Simulation summary

Within GGA-PBEsol, CuLiB2C2 (Imm2, #44) (under uniaxial strain of +0.8% in the [001] direction) is found to have an energy relative to the unstrained structure of 0.765 meV per atom and a stress along the uniaxial loading direction (positive for tension) of 3.993 GPa. cubic perovskite TiBaO3 (-1% (111) biaxial strain) was studied in rigid-ion Morse (force field), where its energy relative to the unstrained structure equals 3.120 meV per atom and its mean in-plane normal stress in the tension-positive convention equals -3.966 GPa. Within revPBE+D3(BJ), 2H-SnS2 (P-3m1) (-2.4% biaxial strain in the (0001) plane) is found to have an energy relative to the unstrained structure of 12.19 meV per atom and a mean in-plane normal stress in the tension-positive convention of -3.942 GPa. rhombohedral TaBiBa2O6 (+2% [1-100] uniaxial strain, lateral dimensions fixed) was studied in MACE-MPA-0 (machine-learned potential) (remark: doubtful: the cells may differ in a second way, such as a distortion that only some of them made, so their differences needn't come from the stated change), where its energy relative to the unstrained structure equals 3.836 meV per atom and its stress along the uniaxial loading direction (positive for tension) equals 3.801 GPa. W2Ta3C5 (I4/mmm, #139) (-0.8% (001) biaxial strain) was studied in PET-OMAD-S (machine-learned potential), where its energy relative to the unstrained structure equals 3.157 meV per atom and its mean in-plane normal stress in the tension-positive convention equals -6.036 GPa. InAlO3 (P63/mmc) (+2% biaxial strain in the (10-10) plane, other dimensions held) was studied in GGA-PBE, where its energy relative to the unstrained structure equals 11.10 meV per atom and its mean in-plane normal stress in the tension-positive convention equals 7.568 GPa. Co8MoNbTa2 (P3m1, #156) (+1.6% (0001) biaxial strain) was studied in PET-OMat-S (machine-learned potential), where its energy relative to the unstrained structure equals 7.741 meV per atom and its mean in-plane normal stress in the tension-positive convention equals 5.953 GPa. A 2D sheet of ZrHfSe6 (biaxial strain ε∥ = +3%) was studied in PET-OMAD-S (machine-learned potential), where its energy relative to the unstrained structure equals 13.09 meV per atom and its avg. in-plane σ2D (tension > 0) equals 2.689 N/m. Within MACE-MPA-0 (machine-learned potential), VNbO4 (Cmmm, #65) (under uniaxial strain of +2.25% in the [001] direction) is found to have an energy relative to the unstrained structure of 4.512 meV per atom and a stress along the uniaxial loading direction (positive for tension) of 5.529 GPa. Within PET-OMAD-S (machine-learned potential), SnSi3CGe3 (Pmm2, #25) (ε_biax = -3.6% in the (001) plane, all other strains zero) is found to have an energy relative to the unstrained structure of 32.77 meV per atom and a mean in-plane normal stress in the tension-positive convention of -8.231 GPa. Within PET-OMAD-S (machine-learned potential), TiZrPb2O6 (I4mm, #107) (+2% (100) biaxial strain) is found to have an energy relative to the unstrained structure of 6.293 meV per atom and a mean in-plane normal stress in the tension-positive convention of 3.622 GPa. Zn2Mg2SeTe3 (Fmm2, #42) (under uniaxial strain of -1% in the [100] direction) was studied in r²SCAN, where its energy relative to the unstrained structure equals 0.522 meV per atom and its stress along the uniaxial loading direction (positive for tension) equals -0.555 GPa. Within GGA-PBE, ReSTe (F-43m, #216) (under +3% shear between [001] and [110]) is found to have an energy relative to the unstrained structure of 3.029 meV per atom and a shear stress of 1.460 GPa. GeSiO4 (P21, #4) (under +2.25% shear between [001] and [010]) was studied in PET-OMat-S (machine-learned potential), where its energy relative to the unstrained structure equals 1.357 meV per atom and its shear stress equals 1.225 GPa. Within PET-MAD-S 1.6 (machine-learned potential), MoWN2 (Pmc21, #26) (-0.8% (010) biaxial strain) is found to have an energy relative to the unstrained structure of 2.291 meV per atom and a mean in-plane normal stress in the tension-positive convention of -4.373 GPa. CaSr2O3 (P-3m1, #164) (ε_biax = +2.4% in the (0001) plane, all other strains zero) was studied in SevenNet-0 (machine-learned potential), where its energy relative to the unstrained structure equals 11.91 meV per atom and its mean in-plane normal stress in the tension-positive convention equals 4.636 GPa. Within PET-OMAD-S (machine-learned potential), ZnNiNb3 (I4mm, #107) (under uniaxial strain of -0.8% in the [100] direction) is found to have an energy relative to the unstrained structure of 0.164 meV per atom and a stress along the uniaxial loading direction (positive for tension) of -0.486 GPa. AlGaN2 (P3m1, #156) (+4.5% (0001) biaxial strain) was studied in DFT-LDA (remark: doubtful: it includes the strain energy of another functional's geometry), where its energy relative to the unstrained structure equals 76.51 meV per atom. Co7Rh (C2/m, #12) (under uniaxial strain of +2% in the [001] direction) was studied in PET-OMat-S (machine-learned potential), where its energy relative to the unstrained structure equals 3.097 meV per atom and its stress along the uniaxial loading direction (positive for tension) equals 4.438 GPa. Within rigid-ion Morse (force field), scrutinyite-type SnO2 (+2% (010) biaxial strain) is found to have an energy relative to the unstrained structure of 10.85 meV per atom and a mean in-plane normal stress in the tension-positive convention of 7.220 GPa. PbF2 (Fm-3m) (-1.5% biaxial strain in the (111) plane) was studied in PET-OMAD-S (machine-learned potential), where its energy relative to the unstrained structure equals 1.978 meV per atom and its mean in-plane normal stress in the tension-positive convention equals -1.310 GPa. Within PET-MAD-S 1.6 (machine-learned potential), Al5AuW2 (P4/mmm, #123) (+1.5% (001) biaxial strain) is found to have an energy relative to the unstrained structure of 8.477 meV per atom and a mean in-plane normal stress in the tension-positive convention of 5.563 GPa. Within GGA-PBEsol, HfWTi2O8 (Pmmm) (+2.4% biaxial strain in the (001) plane) is found to have an energy relative to the unstrained structure of 20.99 meV per atom and a mean in-plane normal stress in the tension-positive convention of 12.27 GPa. Within GGA-PBEsol, 6H-SiC (P63mc, #186) (-1.2% (11-20) biaxial strain) is found to have an energy relative to the unstrained structure of 5.210 meV per atom and a mean in-plane normal stress in the tension-positive convention of -6.740 GPa. Within GGA-PBEsol, AlBN2 (P-4m2, #115) (under +3.6% shear between [100] and [001]) is found to have an energy relative to the unstrained structure of 6.931 meV per atom and a shear stress of 7.631 GPa. Within MACE-MPA-0 (machine-learned potential), NbTaLi2O6 (R3, #146) (under uniaxial strain of -3% in the [11-20] direction) is found to have an energy relative to the unstrained structure of 5.534 meV per atom and a stress along the uniaxial loading direction (positive for tension) of -5.441 GPa. HfSnO4 (Cmmm) (+1.6% biaxial strain in the (001) plane) was studied in CHGNet 0.3.0+D3(BJ) (machine-learned potential), where its energy relative to the unstrained structure equals 5.396 meV per atom and its mean in-plane normal stress in the tension-positive convention equals 4.282 GPa. 3R-MoSSe (+1% (0001) biaxial strain) was studied in SevenNet-0+D3(BJ) (machine-learned potential), where its energy relative to the unstrained structure equals 2.480 meV per atom and its mean in-plane normal stress in the tension-positive convention equals 2.134 GPa. Within WC, HgZn4S3Se2 (Cm) (-1% biaxial strain in the (0001) plane) is found to have an energy relative to the unstrained structure of 1.504 meV per atom and a mean in-plane normal stress in the tension-positive convention of -1.202 GPa. Cd6S3Se2Te (P31m, #157) (under uniaxial strain of +1.5% in the [1-100] direction) was studied in DFT-LDA, where its energy relative to the unstrained structure equals 0.866 meV per atom and its stress along the uniaxial loading direction (positive for tension) equals 0.698 GPa. Within PET-OMAD-S (machine-learned potential), Hf2ZrTiO8 (I-42m) (+2% uniaxial strain along [110]) is found to have an energy relative to the unstrained structure of -0.397 meV per atom and a stress along the uniaxial loading direction (positive for tension) of 0.102 GPa. Ni3CoSi8 (Pm-3m, #221) (+0.5% (001) biaxial strain) was studied in r²SCAN, where its energy relative to the unstrained structure equals 0.398 meV per atom and its mean in-plane normal stress in the tension-positive convention equals 1.133 GPa.